DFT results

According to HSE06 at r²SCAN's lattice, Cᵢ in corundum (Al₂O₃) (charge 0, C1 symmetry, local vibrational mode: the highest of 2, mainly a stretch of O-C) (remark: its lab check passed, but had no case like this) has a harmonic frequency ω of 1450 cm⁻¹.